Relaxed structures from a DFT study of Mg on Si's site at the Si core of the basal 90° Shockley partial in SiC (P63mc)

They can include metastable forms and reference structures, such as a clean host or a free molecule. Learned potentials proposed many of the starting structures, and made any amorphous part.

The defect in the dipole's cell (C448MgSi447), relaxed in r2SCAN:
896
Lattice="19.5527 -20.1928 -1.5565 17.7566 20.1928 1.5522 0 0 12.3107" pbc="T T T"
Si 8.972 -2.386 -0.185
C 8.887 -5.504 -0.064
C 26.413 -2.79 -0.084
C 17.583 -17.963 -0.017
Si 19.374 -17.342 -0.011
C 19.458 -15.45 -0.012
Si 15.949 -14.786 -0.014
Si 21.246 -14.826 -0.013
C 15.974 -12.898 -0.013
C 21.283 -12.925 -0.014
Si 14.21 -12.268 -0.013
Si 19.514 -12.289 -0.013
Si 24.853 -12.311 -0.02
C 14.204 -10.397 -0.014
C 19.517 -10.399 -0.012
C 24.863 -10.403 -0.014
Si 12.429 -9.787 -0.015
Si 17.741 -9.766 -0.011
Si 23.079 -9.764 -0.011
Si 28.431 -9.757 -0.014
C 12.408 -7.915 -0.02
C 17.714 -7.874 -0.01
C 23.062 -7.86 -0.007
C 28.438 -7.831 -0.008
Si 8.881 -7.352 -0.036
Si 14.167 -7.281 -0.012
Si 19.483 -7.246 -0.008
Si 24.845 -7.214 -0.005
Si 30.231 -7.201 -0.019
C 14.124 -5.405 -0.008
C 19.425 -5.356 -0.004
C 24.798 -5.322 -0.001
C 30.26 -5.294 -0.027
Si 10.641 -4.886 -0.019
Si 5.407 -4.813 -0.022
Si 15.869 -4.749 -0.004
Si 21.191 -4.717 -0.004
Si 32.077 -4.679 -0.017
Si 26.583 -4.63 0.004
C 10.65 -3.056 -0.008
C 5.491 -2.927 -0.02
C 15.768 -2.858 0.005
C 21.072 -2.818 -0.003
C 32.201 -2.772 -0.044
Si 13.985 -2.254 0.006
Si 3.791 -2.239 0.009
Si 19.26 -2.207 0.001
Si 24.659 -2.197 0
Si 30.399 -2.124 -0.011
C 13.784 -0.366 0.03
C 19.061 -0.317 0.005
C 24.367 -0.273 0.002
C 36.012 -0.302 -0.009
C 4.056 -0.347 0.069
Si 5.933 0.243 0.121
Si 11.99 0.229 0.072
Si 27.494 0.571 0.132
Si 9.405 0.205 1.202
C 8.071 -3.029 1.362
C 8.97 2.095 1.413
C 20.234 -17.981 1.531
C 22.122 -15.468 1.528
C 16.81 -15.429 1.524
Si 23.922 -14.853 1.521
Si 18.589 -14.808 1.526
C 13.328 -12.875 1.525
C 18.624 -12.913 1.526
C 23.953 -12.943 1.521
Si 16.86 -12.279 1.526
Si 22.178 -12.3 1.525
C 11.548 -10.408 1.524
C 16.858 -10.397 1.527
C 22.186 -10.403 1.528
C 27.539 -10.411 1.522
Si 9.772 -9.806 1.522
Si 15.084 -9.773 1.526
Si 20.405 -9.767 1.529
Si 25.76 -9.754 1.526
C 9.762 -7.942 1.51
C 15.058 -7.892 1.526
C 20.381 -7.869 1.531
C 25.757 -7.837 1.531
Si 11.527 -7.323 1.525
Si 16.82 -7.257 1.53
Si 22.158 -7.237 1.532
Si 27.544 -7.164 1.535
C 6.255 -5.458 1.514
C 11.505 -5.463 1.529
C 16.765 -5.372 1.534
C 22.1 -5.343 1.536
C 27.543 -5.243 1.545
Si 8.027 -4.877 1.456
Si 13.238 -4.786 1.53
Si 18.519 -4.731 1.536
Si 23.879 -4.702 1.538
Si 29.401 -4.614 1.529
C 2.891 -2.872 1.54
C 13.164 -2.896 1.544
C 18.404 -2.836 1.54
C 23.757 -2.8 1.543
C 29.65 -2.786 1.521
Si 6.372 -2.359 1.525
Si 11.393 -2.31 1.527
Si 16.605 -2.219 1.545
Si 21.937 -2.201 1.541
Si 33.122 -2.175 1.523
C 1.346 -0.318 1.548
C 21.707 -0.302 1.541
C 33.36 -0.275 1.497
Si 19.895 0.323 1.546
Si 35.163 0.337 1.522
Si 24.927 0.505 1.546
Si 29.914 0.464 1.513
C 3.356 2.192 1.549
C 19.735 2.216 1.547
C 30.101 2.338 1.546
Si 5.184 2.796 1.543
Si 10.754 2.758 1.515
Si 16.156 2.821 1.548
Si 21.475 2.865 1.549
Si 31.877 2.918 1.537
C 5.251 4.695 1.535
C 10.69 4.659 1.531
C 16.071 4.711 1.544
C 21.403 4.745 1.547
C 31.931 4.798 1.538
Si 7.058 5.308 1.508
Si 12.47 5.317 1.54
Si 17.839 5.354 1.545
Si 28.434 5.464 1.544
C 7.078 7.228 1.526
C 12.445 7.226 1.541
C 17.8 7.249 1.544
C 23.123 7.275 1.545
C 28.426 7.325 1.539
Si 10.654 7.856 1.537
Si 16.013 7.871 1.543
Si 21.343 7.884 1.544
Si 26.653 7.918 1.544
C 10.657 9.772 1.541
C 16.007 9.764 1.543
C 21.33 9.761 1.542
C 26.643 9.776 1.536
Si 14.228 10.405 1.543
Si 19.558 10.395 1.543
Si 24.867 10.383 1.539
C 24.864 12.249 1.534
C 14.251 12.311 1.546
C 19.572 12.285 1.543
Si 16.038 12.931 1.545
Si 21.346 12.897 1.541
C 16.096 14.825 1.547
C 21.389 14.779 1.542
Si 17.891 15.45 1.547
Si 16.26 17.994 1.548
Mg 27.604 -2.176 1.588
C 11.155 -0.421 1.593
C 16.393 -0.332 1.562
Si 3.153 0.301 1.566
Si 14.57 0.285 1.585
C 14.385 2.177 1.552
C 24.962 2.323 1.56
Si 26.712 2.967 1.603
C 26.674 4.823 1.56
Si 23.152 5.397 1.551
C 18.009 17.346 1.552
C 28.053 -0.074 1.683
C 6.746 -0.524 1.757
C 8.277 -0.528 2.471
Si 8.807 -2.357 2.905
Si 8.88 -7.339 3.044
C 8.876 -5.48 3.019
Si 10.615 -4.83 3.049
Si 30.424 -2.13 3.04
C 30.783 -0.235 2.992
Si 32.549 0.369 3.037
Si 7.943 2.719 2.971
C 7.956 4.641 3.026
C 17.577 -17.963 3.061
Si 19.37 -17.342 3.066
C 19.454 -15.449 3.065
Si 15.954 -14.779 3.064
Si 21.244 -14.825 3.065
C 15.978 -12.895 3.065
C 21.282 -12.924 3.065
Si 14.211 -12.272 3.066
Si 19.512 -12.29 3.066
Si 24.855 -12.313 3.058
C 14.206 -10.401 3.066
C 19.517 -10.399 3.068
C 24.864 -10.404 3.064
Si 12.432 -9.792 3.062
Si 17.74 -9.767 3.067
Si 23.08 -9.764 3.067
Si 28.43 -9.755 3.062
C 12.415 -7.925 3.058
C 17.712 -7.876 3.069
C 23.063 -7.86 3.07
C 28.438 -7.829 3.071
Si 14.17 -7.282 3.063
Si 19.482 -7.247 3.071
Si 24.846 -7.212 3.069
Si 30.23 -7.2 3.074
C 14.128 -5.406 3.065
C 19.423 -5.357 3.075
C 24.8 -5.319 3.075
C 30.26 -5.293 3.085
Si 5.408 -4.819 3.064
Si 15.868 -4.747 3.073
Si 21.188 -4.719 3.076
Si 32.081 -4.685 3.074
Si 26.583 -4.615 3.096
C 5.497 -2.942 3.072
C 10.573 -2.936 3.057
C 15.765 -2.854 3.082
C 21.065 -2.822 3.08
C 32.214 -2.788 3.094
Si 3.786 -2.249 3.079
Si 13.976 -2.248 3.088
Si 19.255 -2.207 3.08
Si 24.655 -2.197 3.094
C 3.974 -0.351 3.108
C 13.699 -0.366 3.142
C 19.048 -0.318 3.079
C 24.373 -0.279 3.071
C 36.002 -0.301 3.072
Si 5.767 0.24 3.145
Si 0.505 0.32 3.091
Si 17.246 0.309 3.09
Si 22.513 0.351 3.085
C 6.071 2.13 3.066
C 11.664 2.12 3.087
C 17.074 2.203 3.085
C 22.366 2.24 3.088
C 32.712 2.264 3.07
Si 2.49 2.829 3.091
Si 13.455 2.783 3.091
Si 18.828 2.841 3.083
Si 24.087 2.917 3.125
Si 34.49 2.873 3.072
Si 29.293 3.018 3.096
C 13.379 4.681 3.081
C 18.745 4.728 3.082
C 24.042 4.784 3.094
C 29.307 4.865 3.08
Si 9.76 5.28 3.065
Si 15.158 5.336 3.084
Si 20.502 5.372 3.085
Si 25.793 5.437 3.101
Si 31.079 5.447 3.079
C 9.759 7.207 3.075
C 15.124 7.238 3.082
C 20.466 7.259 3.082
C 25.774 7.303 3.084
Si 7.978 7.864 3.069
Si 13.333 7.862 3.081
Si 18.683 7.878 3.082
Si 23.997 7.9 3.083
Si 29.313 7.923 3.08
C 13.332 9.767 3.082
C 18.673 9.763 3.081
C 23.984 9.765 3.078
Si 11.551 10.423 3.08
Si 16.898 10.4 3.082
Si 22.211 10.388 3.08
C 11.567 12.344 3.084
C 16.919 12.297 3.083
C 22.217 12.267 3.079
Si 18.698 12.918 3.083
Si 23.989 12.868 3.072
Si 13.361 12.958 3.082
C 18.754 14.807 3.085
C 13.409 14.859 3.083
Si 20.538 15.426 3.083
Si 15.219 15.47 3.085
C 15.337 17.369 3.085
Si 18.913 17.978 3.092
C 26.406 -2.775 3.238
Si 11.82 0.22 3.188
C 27.543 2.403 3.164
Si 27.868 0.585 3.442
Si 8.34 0.214 4.293
C 8.057 -3.007 4.495
Si 29.965 0.537 4.47
C 8.798 2.081 4.502
C 20.233 -17.979 4.604
C 22.121 -15.466 4.602
C 16.807 -15.433 4.603
Si 23.921 -14.851 4.596
Si 18.587 -14.81 4.605
C 13.324 -12.886 4.604
C 18.623 -12.914 4.605
C 23.953 -12.941 4.597
Si 16.858 -12.28 4.605
Si 22.178 -12.299 4.603
C 11.549 -10.407 4.601
C 16.857 -10.397 4.606
C 22.187 -10.4 4.606
C 27.538 -10.412 4.598
Si 9.773 -9.806 4.596
Si 15.084 -9.772 4.604
Si 20.406 -9.765 4.606
Si 25.759 -9.756 4.604
C 9.763 -7.944 4.582
C 15.057 -7.89 4.604
C 20.383 -7.866 4.61
C 25.755 -7.836 4.609
Si 11.525 -7.321 4.588
Si 16.819 -7.257 4.608
Si 22.161 -7.232 4.609
Si 27.542 -7.179 4.613
C 6.256 -5.464 4.596
C 11.504 -5.457 4.582
C 16.763 -5.372 4.612
C 22.106 -5.337 4.616
C 27.53 -5.259 4.629
Si 8.019 -4.868 4.555
Si 13.244 -4.797 4.604
Si 18.518 -4.73 4.615
Si 23.884 -4.682 4.614
Si 29.33 -4.608 4.6
C 2.893 -2.867 4.62
C 13.178 -2.917 4.615
C 18.402 -2.835 4.62
C 23.742 -2.781 4.636
C 29.329 -2.636 4.59
Si 11.412 -2.364 4.627
Si 6.376 -2.299 4.608
Si 16.605 -2.219 4.621
Si 21.922 -2.192 4.626
Si 33.139 -2.176 4.609
C 1.361 -0.318 4.639
C 16.406 -0.332 4.629
C 21.675 -0.303 4.607
C 33.352 -0.277 4.594
Si 14.595 0.287 4.643
Si 19.88 0.324 4.616
Si 35.156 0.339 4.61
Si 25.114 0.379 4.641
C 3.37 2.187 4.633
C 14.4 2.18 4.625
C 19.723 2.217 4.622
C 24.966 2.28 4.645
C 30.147 2.391 4.617
Si 10.685 2.685 4.599
Si 5.204 2.781 4.627
Si 16.163 2.824 4.624
Si 21.464 2.863 4.627
Si 31.898 2.939 4.614
C 10.657 4.619 4.61
C 5.258 4.685 4.615
C 16.075 4.713 4.621
C 21.398 4.747 4.622
C 26.665 4.841 4.649
C 31.943 4.812 4.615
Si 7.065 5.294 4.587
Si 12.453 5.297 4.617
Si 17.842 5.356 4.622
Si 23.145 5.41 4.627
Si 28.43 5.455 4.629
C 7.081 7.22 4.604
C 12.437 7.216 4.618
C 17.802 7.25 4.621
C 23.119 7.283 4.62
C 28.427 7.321 4.621
Si 10.652 7.857 4.614
Si 16.014 7.871 4.62
Si 21.341 7.887 4.621
Si 26.653 7.915 4.623
C 10.657 9.773 4.618
C 16.008 9.765 4.62
C 21.329 9.763 4.619
C 26.642 9.774 4.613
Si 14.228 10.407 4.619
Si 19.557 10.395 4.62
Si 24.868 10.384 4.615
C 14.25 12.314 4.62
C 19.571 12.284 4.621
C 24.865 12.253 4.61
Si 16.038 12.932 4.621
Si 21.345 12.897 4.619
C 16.095 14.827 4.623
C 21.388 14.777 4.62
Si 17.89 15.451 4.624
C 18.008 17.349 4.631
Si 16.256 17.994 4.628
Si 27.329 -2.094 4.657
C 6.595 -0.404 4.687
Si 3.181 0.297 4.665
Si 26.675 2.985 4.681
C 11.025 -0.534 4.837
C 26.884 -0.229 4.787
C 9.483 -0.555 5.513
Si 8.973 -2.386 5.97
C 17.583 -17.965 6.137
Si 19.374 -17.343 6.143
C 19.457 -15.45 6.143
Si 15.944 -14.793 6.141
Si 21.246 -14.826 6.143
C 15.971 -12.903 6.142
C 21.283 -12.924 6.142
Si 14.208 -12.271 6.141
Si 19.513 -12.289 6.143
Si 24.853 -12.311 6.135
C 14.203 -10.399 6.141
C 19.518 -10.398 6.145
C 24.863 -10.402 6.142
Si 12.429 -9.786 6.139
Si 17.741 -9.766 6.144
Si 23.082 -9.759 6.144
Si 28.432 -9.762 6.139
C 12.408 -7.914 6.135
C 17.714 -7.874 6.146
C 23.07 -7.849 6.148
C 28.441 -7.838 6.146
Si 8.88 -7.352 6.119
Si 14.167 -7.281 6.143
Si 19.483 -7.245 6.148
Si 24.856 -7.201 6.148
Si 30.232 -7.206 6.136
C 8.887 -5.504 6.091
C 14.124 -5.405 6.148
C 30.258 -5.29 6.132
Si 10.641 -4.886 6.136
Si 5.408 -4.813 6.133
Si 32.078 -4.69 6.14
C 10.651 -3.056 6.147
C 5.492 -2.927 6.135
C 32.164 -2.783 6.135
Si 30.366 -2.119 6.11
C 24.226 -0.268 6.13
C 36.008 -0.303 6.144
C 30.644 -0.219 6.069
Si 22.486 0.344 6.15
Si 32.498 0.371 6.117
C 11.691 2.121 6.143
C 32.703 2.258 6.15
Si 7.955 2.723 6.09
C 7.96 4.644 6.125
Si 9.761 5.284 6.144
Si 7.978 7.864 6.146
C 19.424 -5.355 6.153
C 24.821 -5.288 6.156
Si 15.868 -4.749 6.152
Si 21.188 -4.714 6.154
Si 26.617 -4.618 6.182
C 15.768 -2.857 6.16
C 21.058 -2.817 6.164
Si 13.985 -2.254 6.161
Si 3.792 -2.239 6.164
Si 19.251 -2.204 6.162
Si 24.63 -2.135 6.178
C 13.786 -0.366 6.186
C 4.056 -0.347 6.225
C 19.05 -0.315 6.166
Si 11.991 0.229 6.228
Si 0.499 0.322 6.164
Si 17.238 0.31 6.174
C 6.101 2.139 6.183
C 17.07 2.203 6.167
C 22.349 2.242 6.16
C 27.521 2.356 6.221
Si 2.487 2.832 6.165
Si 13.467 2.795 6.155
Si 18.826 2.839 6.165
Si 24.067 2.932 6.163
Si 34.486 2.868 6.154
Si 29.276 2.95 6.169
C 13.385 4.688 6.156
C 18.745 4.727 6.162
C 24.031 4.8 6.16
C 29.297 4.823 6.164
Si 15.162 5.339 6.158
Si 20.503 5.371 6.163
Si 25.784 5.449 6.178
Si 31.068 5.429 6.156
C 9.76 7.21 6.152
C 15.126 7.239 6.158
C 20.466 7.259 6.161
C 25.77 7.313 6.164
Si 13.334 7.861 6.156
Si 18.684 7.877 6.16
Si 23.994 7.903 6.161
Si 29.313 7.925 6.157
C 13.334 9.765 6.157
C 18.673 9.763 6.159
C 23.983 9.768 6.155
Si 11.554 10.416 6.157
Si 16.897 10.399 6.159
Si 22.21 10.389 6.158
C 11.574 12.33 6.161
C 16.918 12.297 6.16
C 22.216 12.268 6.157
Si 18.698 12.918 6.16
Si 23.989 12.865 6.151
Si 13.366 12.951 6.162
C 13.418 14.85 6.165
C 18.754 14.808 6.162
Si 20.539 15.429 6.162
Si 15.223 15.468 6.165
C 15.347 17.367 6.172
Si 18.915 17.979 6.173
C 26.56 -2.677 6.265
Si 5.933 0.243 6.277
Si 27.175 0.535 6.513
Si 9.406 0.205 7.357
C 8.071 -3.029 7.517
Si 8.027 -4.877 7.611
Si 25.086 0.527 7.571
C 8.97 2.095 7.568
C 20.235 -17.981 7.686
C 22.122 -15.468 7.683
C 16.81 -15.43 7.679
Si 23.922 -14.853 7.676
Si 18.589 -14.808 7.68
C 13.327 -12.877 7.68
C 18.624 -12.913 7.681
C 23.954 -12.942 7.676
Si 16.859 -12.279 7.68
Si 22.179 -12.297 7.68
C 11.549 -10.406 7.679
C 16.858 -10.397 7.681
C 22.188 -10.398 7.683
C 27.538 -10.413 7.677
Si 9.772 -9.805 7.677
Si 15.084 -9.774 7.68
Si 20.407 -9.764 7.684
Si 25.759 -9.756 7.681
C 9.762 -7.942 7.665
C 15.058 -7.892 7.681
C 20.385 -7.865 7.686
C 25.758 -7.835 7.686
Si 11.527 -7.323 7.68
Si 16.819 -7.257 7.685
Si 22.163 -7.23 7.688
Si 27.548 -7.191 7.688
C 6.255 -5.457 7.67
C 11.505 -5.463 7.684
C 16.763 -5.372 7.69
C 22.109 -5.334 7.692
C 27.553 -5.272 7.698
Si 13.237 -4.786 7.686
Si 18.517 -4.729 7.692
Si 23.886 -4.682 7.694
Si 29.382 -4.66 7.684
C 2.893 -2.872 7.695
C 13.164 -2.896 7.699
C 18.397 -2.835 7.699
C 23.761 -2.786 7.703
C 29.453 -2.76 7.684
Si 6.372 -2.359 7.68
Si 11.393 -2.31 7.682
Si 16.602 -2.218 7.703
Si 21.927 -2.186 7.7
Si 33.113 -2.177 7.677
C 11.155 -0.421 7.749
C 1.346 -0.318 7.703
C 16.394 -0.331 7.723
C 21.691 -0.297 7.705
C 33.357 -0.28 7.651
Si 3.153 0.301 7.721
Si 14.571 0.285 7.743
Si 19.894 0.325 7.707
Si 35.162 0.336 7.676
Si 29.938 0.393 7.666
C 3.356 2.192 7.704
C 14.385 2.178 7.708
C 19.728 2.218 7.704
C 30.092 2.29 7.704
C 24.919 2.383 7.71
Si 5.184 2.796 7.698
Si 10.754 2.758 7.671
Si 16.156 2.821 7.705
Si 21.47 2.862 7.702
Si 31.867 2.897 7.692
Si 26.669 2.996 7.743
C 5.251 4.695 7.69
C 10.69 4.659 7.686
C 16.071 4.711 7.7
C 21.4 4.746 7.703
C 31.925 4.783 7.694
C 26.668 4.85 7.722
Si 7.058 5.308 7.663
Si 12.471 5.316 7.695
Si 17.84 5.354 7.701
Si 23.147 5.404 7.706
Si 28.43 5.464 7.696
C 7.078 7.228 7.681
C 12.445 7.226 7.696
C 17.801 7.248 7.699
C 23.12 7.281 7.701
C 28.427 7.327 7.694
Si 10.655 7.855 7.692
Si 16.014 7.87 7.698
Si 21.342 7.887 7.7
Si 26.652 7.921 7.699
C 10.658 9.77 7.696
C 16.008 9.764 7.698
C 21.329 9.763 7.697
C 26.643 9.779 7.691
Si 14.228 10.403 7.698
Si 19.557 10.395 7.698
Si 24.866 10.383 7.694
C 24.864 12.249 7.689
C 14.252 12.309 7.7
C 19.572 12.285 7.698
Si 16.039 12.93 7.7
Si 21.346 12.898 7.696
C 16.097 14.824 7.703
C 21.389 14.779 7.697
Si 17.892 15.449 7.703
C 18.01 17.346 7.71
Si 16.261 17.993 7.706
Si 27.655 -2.105 7.751
C 6.746 -0.524 7.913
C 28.17 -0.241 7.872
C 8.277 -0.527 8.626
Si 8.807 -2.357 9.06
Si 7.943 2.719 9.127
C 17.58 -17.962 9.217
Si 19.371 -17.341 9.222
C 19.456 -15.448 9.22
Si 15.958 -14.776 9.218
Si 21.244 -14.824 9.22
C 15.979 -12.893 9.22
C 21.282 -12.923 9.219
Si 14.212 -12.27 9.219
Si 19.512 -12.289 9.22
Si 24.855 -12.314 9.213
C 14.206 -10.4 9.22
C 19.517 -10.398 9.222
C 24.865 -10.404 9.219
Si 12.431 -9.791 9.218
Si 17.74 -9.767 9.221
Si 23.083 -9.76 9.222
Si 28.432 -9.762 9.218
C 12.414 -7.925 9.214
C 17.713 -7.875 9.223
C 23.071 -7.849 9.225
C 28.441 -7.839 9.226
Si 8.88 -7.339 9.199
Si 14.169 -7.282 9.218
Si 19.483 -7.245 9.225
Si 24.856 -7.203 9.227
Si 30.233 -7.207 9.229
C 8.876 -5.48 9.175
C 14.127 -5.406 9.221
C 19.424 -5.355 9.229
C 24.824 -5.292 9.229
C 30.261 -5.291 9.236
Si 5.408 -4.819 9.219
Si 10.615 -4.83 9.205
Si 15.867 -4.747 9.229
Si 21.189 -4.714 9.231
Si 32.085 -4.697 9.227
Si 26.621 -4.628 9.228
C 5.497 -2.942 9.227
C 10.573 -2.936 9.212
C 15.763 -2.854 9.238
C 21.06 -2.818 9.233
C 32.183 -2.799 9.229
C 26.57 -2.69 9.202
Si 3.786 -2.249 9.234
Si 13.975 -2.248 9.244
Si 19.254 -2.206 9.237
Si 24.676 -2.138 9.209
Si 30.403 -2.124 9.23
C 19.059 -0.317 9.245
C 36.003 -0.301 9.226
C 24.417 -0.241 9.175
C 30.815 -0.247 9.168
Si 0.506 0.32 9.245
Si 22.567 0.355 9.214
Si 32.567 0.363 9.204
C 6.071 2.13 9.222
C 11.665 2.12 9.242
C 17.076 2.203 9.243
C 22.362 2.243 9.243
C 32.717 2.259 9.225
Si 2.49 2.829 9.246
Si 13.455 2.783 9.247
Si 18.83 2.841 9.241
Si 34.493 2.872 9.227
Si 29.292 3.008 9.233
C 7.956 4.641 9.181
C 13.38 4.68 9.237
C 18.746 4.727 9.24
C 29.305 4.858 9.23
Si 9.76 5.28 9.22
Si 15.159 5.335 9.239
Si 20.504 5.371 9.241
Si 31.078 5.443 9.231
C 9.759 7.207 9.23
C 15.124 7.238 9.238
C 20.466 7.259 9.239
C 25.771 7.316 9.241
Si 7.978 7.862 9.224
Si 13.333 7.861 9.237
Si 18.684 7.877 9.238
Si 23.994 7.904 9.24
Si 29.313 7.926 9.232
C 13.333 9.766 9.237
C 18.673 9.763 9.237
C 23.982 9.769 9.234
Si 11.552 10.419 9.235
Si 16.898 10.399 9.237
Si 22.21 10.39 9.235
C 11.569 12.341 9.238
C 16.919 12.296 9.238
C 22.216 12.269 9.234
Si 18.699 12.917 9.238
Si 23.988 12.868 9.228
Si 13.365 12.952 9.237
C 18.755 14.806 9.24
C 13.412 14.852 9.238
Si 20.539 15.426 9.238
Si 15.221 15.467 9.24
C 15.33 17.367 9.241
Si 18.916 17.978 9.247
C 3.974 -0.351 9.263
C 13.699 -0.366 9.299
Si 5.766 0.24 9.3
Si 11.82 0.22 9.344
Si 17.252 0.31 9.251
C 27.54 2.38 9.283
Si 24.075 2.931 9.252
C 24.036 4.8 9.255
Si 25.784 5.455 9.251
Si 27.885 0.566 9.551
Si 8.339 0.214 10.448
Si 29.995 0.554 10.631
C 9.763 -7.944 10.738
Si 11.525 -7.321 10.744
C 11.503 -5.457 10.737
Si 8.019 -4.868 10.711
C 8.057 -3.007 10.651
C 8.798 2.081 10.658
Si 7.065 5.294 10.743
C 20.233 -17.979 10.76
C 22.121 -15.466 10.757
C 16.809 -15.43 10.758
Si 23.921 -14.851 10.751
Si 18.589 -14.808 10.76
C 13.326 -12.878 10.759
C 18.624 -12.913 10.76
C 23.953 -12.941 10.752
Si 16.86 -12.277 10.76
Si 22.179 -12.299 10.757
C 11.549 -10.407 10.757
C 16.858 -10.396 10.761
C 22.187 -10.4 10.759
C 27.538 -10.412 10.755
Si 9.772 -9.806 10.752
Si 15.084 -9.771 10.759
Si 20.407 -9.765 10.761
Si 25.759 -9.757 10.758
C 15.057 -7.889 10.759
C 20.384 -7.865 10.763
C 25.756 -7.838 10.764
Si 16.819 -7.257 10.762
Si 22.163 -7.231 10.766
Si 27.543 -7.184 10.765
C 6.256 -5.463 10.751
C 16.764 -5.372 10.766
C 22.11 -5.334 10.767
C 27.532 -5.266 10.77
Si 13.243 -4.797 10.76
Si 18.518 -4.73 10.769
Si 23.889 -4.68 10.769
Si 29.334 -4.614 10.767
C 2.893 -2.867 10.775
C 13.178 -2.918 10.771
C 18.402 -2.837 10.775
C 23.762 -2.769 10.751
C 29.334 -2.637 10.765
Si 11.412 -2.364 10.783
Si 6.376 -2.299 10.763
Si 16.605 -2.22 10.777
Si 21.94 -2.193 10.763
Si 33.144 -2.175 10.754
Si 27.346 -2.126 10.82
C 6.594 -0.404 10.842
C 1.361 -0.318 10.794
C 16.406 -0.333 10.785
C 21.737 -0.299 10.764
C 33.363 -0.276 10.757
Si 3.181 0.297 10.82
Si 14.595 0.287 10.799
Si 19.907 0.326 10.776
Si 35.162 0.339 10.769
Si 25.149 0.397 10.753
C 3.37 2.187 10.788
C 14.401 2.18 10.781
C 19.732 2.217 10.782
C 24.976 2.288 10.782
C 30.156 2.406 10.763
Si 10.684 2.685 10.754
Si 5.204 2.781 10.782
Si 16.164 2.824 10.78
Si 21.472 2.862 10.778
Si 31.909 2.947 10.764
Si 26.68 3 10.789
C 10.657 4.619 10.766
C 5.258 4.685 10.77
C 16.075 4.713 10.777
C 21.401 4.745 10.782
C 26.668 4.848 10.789
C 31.947 4.818 10.769
Si 12.453 5.296 10.772
Si 17.842 5.355 10.778
Si 23.147 5.41 10.784
Si 28.433 5.463 10.774
C 7.081 7.22 10.759
C 12.437 7.215 10.773
C 17.802 7.249 10.777
C 23.12 7.283 10.781
C 28.428 7.325 10.773
Si 10.653 7.855 10.769
Si 16.014 7.871 10.776
Si 21.341 7.887 10.778
Si 26.653 7.918 10.777
C 10.658 9.77 10.773
C 16.008 9.764 10.776
C 21.329 9.763 10.775
C 26.643 9.776 10.769
Si 14.229 10.405 10.775
Si 19.557 10.395 10.776
Si 24.867 10.385 10.771
C 14.252 12.311 10.777
C 19.571 12.284 10.776
C 24.865 12.254 10.766
Si 16.039 12.931 10.777
Si 21.345 12.897 10.774
C 16.097 14.824 10.777
C 21.389 14.777 10.775
Si 17.892 15.45 10.779
C 18.01 17.349 10.783
Si 16.259 17.993 10.779
C 26.901 -0.246 10.893
C 11.024 -0.534 10.992
C 9.482 -0.555 11.669
C 30.637 -0.201 12.242
Si 7.954 2.723 12.245
Si 0.501 0.322 12.32
Si 17.243 0.309 12.326
Si 22.52 0.356 12.316
Si 32.503 0.379 12.279
C 6.101 2.139 12.338
C 11.691 2.121 12.298
C 17.074 2.202 12.322
C 22.37 2.242 12.321
C 32.706 2.267 12.305
C 27.541 2.382 12.324
Si 2.488 2.832 12.321
Si 13.467 2.795 12.31
Si 18.83 2.839 12.32
Si 24.092 2.921 12.302
Si 34.49 2.872 12.309
Si 29.31 2.993 12.311
C 7.96 4.644 12.281
C 13.384 4.688 12.312
C 18.746 4.726 12.318
C 24.044 4.786 12.321
C 29.303 4.847 12.313
Si 9.76 5.284 12.3
Si 15.161 5.339 12.313
Si 20.503 5.37 12.318
Si 25.793 5.442 12.329
Si 31.078 5.442 12.309
C 9.76 7.209 12.307
C 15.125 7.239 12.314
C 20.466 7.258 12.317
C 25.773 7.306 12.32
Si 7.978 7.864 12.302
Si 13.334 7.861 12.311
Si 18.684 7.877 12.316
Si 23.997 7.901 12.318
Si 29.313 7.926 12.311
C 13.334 9.764 12.313
C 18.673 9.763 12.315
C 23.984 9.766 12.312
Si 11.554 10.416 12.313
Si 16.898 10.399 12.315
Si 22.211 10.388 12.313
C 11.574 12.33 12.316
C 16.919 12.297 12.316
C 22.217 12.267 12.312
Si 18.698 12.918 12.316
Si 23.989 12.865 12.307
Si 13.366 12.951 12.317
C 13.419 14.849 12.319
C 18.754 14.808 12.317
Si 20.539 15.429 12.317
Si 15.225 15.467 12.317
C 15.35 17.366 12.314
Si 18.915 17.979 12.327
